First-principles data

SCAN gives a neutral Ag-on-Sb antisite in β-AgMgSb in P4/nmm (24-atom cell) a near-Fermi-level density of states (DOS, window half-width ≈ 0.4 eV) of 0.308 states/eV per atom.

r²SCAN gives a (001)-oriented surface of fcc La in Fm-3m, cubic (t_film = 5.1 Å) a surface energy of 0.74 J/m².